elemental silicon, nearest-neighbor Sn_Si–Si_i pair, charge +1, spin 1/2, about Cs symmetry, nucleus: Sn with 5 Si at 2.52 to 2.68 Å, part of the defect, 2.68 Å from the atom with the most spin
functional: DFT-HSE06
remark: this charge is never the stable one; rough, as it's sensitive to the k-mesh; the isotropic part lacks core polarization
tin-119 hyperfine tensor eigenvalue with the smallest absolute value: -9.41 MHz
¹¹⁹Sn hyperfine A-tensor eigenvalue with the second-largest absolute value: -10.7 MHz
largest-magnitude ¹¹⁹Sn A-tensor principal component: -21.8 MHz

perovskite compound SrTiO3, (111) film at +0.5% biaxial strain, space group Cc, pseudocubic axes a ≤ b ≤ c, single domain at 0 K and fixed strain
functional: DFT (LDA)
remark: the same calculation in r2SCAN+rVV10 missed its lab check; a very soft mode makes the permittivity uncertain normal to the film; functionals disagree over twofold along one direction; functionals disagree on how polar it is; the cell is polar, so this may be a frozen ferroelectric's response; omits the quantum motion that keeps real SrTiO3 non-polar
mean static relative permittivity: 980
zero-frequency dielectric constant for E ⊥ film plane: 1220
static relative permittivity along the a axis: 1140
b-axis static dielectric constant: 900
total (ionic + electronic) dielectric constant in the c direction: 900

orthorhombic (Pca2_1) HfO2(001) ferroelectric capacitor with Ag(111) electrodes at zero bias, 8-cation-layer monodomain film, abrupt interfaces, face-centered cubic silver strained to match, cubic fluorite as the polarization reference
functional: RPBE on r2SCAN+rVV10 geometries
remark: the same calculation in r2SCAN+rVV10 missed its lab check; includes any change in the interface's bonding
ferroelectric modulation of the electron barrier height (polarisation away from minus towards the electrode): 0.36 eV

Zr(NEt2)4 adsorbed on hydroxylated α-Al2O3(0001), with 15.3 bridging OH per nm², coverage 0.73 per nm², intact
functional: r2SCAN+rVV10
minimum non-bonding H···H separation, adsorbate to surface: 2.01 angstrom
largest-magnitude change in Zr-N bond length on adsorption (signed): 0.034 angstrom
largest-magnitude change in C-H bond length on adsorption (signed): 0.017 angstrom
largest-magnitude change in C-N bond length on adsorption (signed): 0.012 angstrom

hydroxylated (101) surface of α-cristobalite SiO2, 4.9 OH nm⁻², all single silanols, reaction O-TaCl4* + H2O → O-TaCl3(OH)* + HCl (co-reactant's ligand exchange; following O-H* + TaCl5 → O-TaCl4* + HCl; the grafted Ta is bonded to one O and one OH of the surface), 1.63 nm² surface cell
functional: r2SCAN+rVV10
zero-point correction to E_a from the adsorbed state: -0.14 eV
zero-point vibrational energy (ZPVE) correction to the TS energy, relative to the separated reactants: -0.03 eV
ZPE contribution to the adsorption energy of the precursor state before reaction: 0.11 eV
zero-point vibrational contribution to the energy of reaction, from isolated reactants to isolated products: -0.09 eV

neutral Sc atom interacting with a neutral Kr atom in vacuum, lowest-lying state found, classical elastic scattering, repulsive part of the interaction, vs. relative kinetic energy
functional: scalar-relativistic PBE0
remark: not checked against measurements
transport cross section at 100 eV: 4.34 Å²
transport cross section at 300 eV: 2.52 Å²
transport cross section at 1000 eV: 1.23 Å²
transport cross section at 3000 eV: 0.596 Å²

clean (0001) facet of Ru, inhibitor layer of 1,2-ethanedithiol (bound by ethanedithiol → C2H5S2* + ½ H2), 1.57 nm² supercell, coverage of 0.6 molecules/nm²
functional: r2SCAN+rVV10
fractional surface coverage by the molecules' van der Waals spheres: 0.17
maximum pinhole diameter: 9.6 angstrom
mean h_top of the molecules, measured from the surface: 4.2 angstrom

AlH(CH3)Br adsorbed on Al-terminated Al3Ti(110)
functional: RPBE//rev-vdW-DF2
remark: the same calculation in rev-vdW-DF2 missed its lab check
surface binding energy of the adsorbate, E_b (negative if bound): -1.17 eV
formation energy w.r.t. Al(s) + HBr(g) + CH4(g) + H2(g): -1.16 eV

EI fragmentation SnCl(NH2)2 + e⁻ → [NH2]⁺ + SnCl(NH2) + 2e⁻ (gas phase)
functional: r2SCAN-D4//ωB97X-D3(BJ)
remark: not checked against measurements
thermodynamic threshold (T = 0 K): 12.31 eV

clean (110) facet of Cu, reaction Hf(NMe2)4 → Hf(NMe2)3* + NMe2* (Hf(NMe2)4 = tetrakis(dimethylamido)hafnium) at a full inhibitor layer of butanethiol (bound by BuSH → C4H9S* + ½ H2; 5.6 per nm²), supercell area 1.08 nm², p_gas = 10 Pa
functional: transition-state theory on optB88-vdW//r2SCAN+rVV10
remark: not checked against measurements; a surface atom is drawn up, over an unknown barrier; from a constrained structure, not a true saddle; the final products' energy is unknown; the inhibitors move aside, over an unknown barrier; with estimated vibrations
log10 of the net turnover frequency in s⁻¹ at 150 °C, neglecting competing reactions: -47.0
log10 of the net turnover frequency in s⁻¹ at 250 °C, neglecting competing reactions: -39.1
log10 of the net turnover frequency in s⁻¹ at 350 °C, neglecting competing reactions: -33.6

CuAu-type MgIn
functional: DFT-r2SCAN
remark: not checked against measurements
Sharvin conductance per unit area through the (001) plane: 0.850 ×10¹⁵ S/m²
Sharvin conductance per unit area through the (100) plane: 0.905 ×10¹⁵ S/m²
Sharvin conductance per unit area through the (110) plane: 0.992 ×10¹⁵ S/m²
Sharvin conductance per unit area through the (101) plane: 0.893 ×10¹⁵ S/m²
Sharvin conductance per unit area through the (111) plane: 0.981 ×10¹⁵ S/m²
ballistic conductance per area, mean over all planes: 0.930 ×10¹⁵ S/m²

hydroxylated monoclinic HfO2(-111) with 2.3×10¹⁴ cm⁻² terminal and 2.3×10¹⁴ cm⁻² bridging OH groups, reaction O-H* + SiMe3(NC4H8) → O-SiMe3* + pyrrolidine (first ligand exchange), 1.31 nm² surface cell
functional: ωB97M-V//r2SCAN+rVV10
remark: r2SCAN+rVV10 missed its lab check on barriers; a lower path may exist; the barrier may be largely the molecule's release from another site
activation barrier from the adsorbed state: 1.26 eV
ΔE‡ measured from the infinitely separated reactants: -0.24 eV
activation energy of the reverse reaction starting from the adsorbed products: 1.46 eV
energetic span of the reaction path, desorption included (largest rise from any state to a later one): 1.26 eV

aqueous conversion of [B(HO2)(OH)3]⁻ (tetrahedral, singlet, ligand bound by 1 O, protonated at O) to [BO(HO2)(OH)]⁻ (trigonal planar, singlet, ligand bound by 1 O, protonated at O), balanced by liquid water; ligand, in any protonation state: peroxide
functional: ωB97M-V/SMD//B3LYP-D4 with no outer waters
remark: not checked against measurements
standard Gibbs energy difference (products − reactants) at 25 °C: 18.9 kJ/mol

CH2CCH2 adsorbate on RuAl(100), Al-terminated
functional: detailed balance with unit sticking on RPBE//rev-vdW-DF2
remark: the same calculation in rev-vdW-DF2 missed its lab check on binding energies
log10 k_des (s⁻¹) at 200 °C: 5.9
log10 k_des (s⁻¹) at 300 °C: 7.9
log10 k_des (s⁻¹) at 400 °C: 9.3

the gas-phase ion-pair formation e⁻ + CrCp2 → CrCp⁺ + Cp⁻ + e⁻
functional: PBE0-D3(BJ)//ωB97X-D3(BJ)
remark: not checked against measurements
thermodynamic threshold (T = 0 K): 8.23 eV

gas-phase EI fragmentation pathway Zr(O)H + e⁻ → ZrH + O⁺ + 2e⁻
functional: ωB97M-V//ωB97X-D3(BJ)
remark: not checked against measurements; a ground state's spin is unsure
thermodynamic threshold (T = 0 K): 21.65 eV